First-principles data

Within GFN1-xTB (tight binding), SnSi4Ge5 (I-4m2) (-1.2% equibiaxial strain in (001)) is found to have an E_strain of 2.309 meV per atom and a direction-averaged in-plane stress σip (positive for tension) of -1.297 GPa. BeCd2HgSe4 (Pmm2) was studied in WC, where its E_f equals -0.50 eV per atom. titanium aluminide (P4/nmm) was studied in PET-OMat-S (machine-learned potential), where its atomic volume equals 16.6 Å³/atom. ScAlN2 (Pna21) was studied in MACE-MPA-0 (machine-learned potential), where its ΔE relative to P3m1 equals -32.50 meV per atom. SnGeO4 (Pmn21) (+2% biaxial strain in the (010) plane) was studied in PBE, where its first-shell Ge bond distance (max.) equals 2.012 angstrom and its (010) out-of-plane strain equals -2.332 %. CsSe2O6 (R-3m) (on the lattice of CsTe2O6) was studied in LDA (remark: doubtful), where its DOS within ~0.4 eV of EF equals 0.278 states/eV per atom. GeSi3 (P3m1) (-1.2% biaxial strain in the (0001) plane) was studied in GW (G₀W₀@PBE), where its computed lowest direct bandgap equals 1.439 eV. Ca2MnNiO6 (P4/mmm) was studied in PBEsol, where its atomic volume equals 10.2 Å³/atom.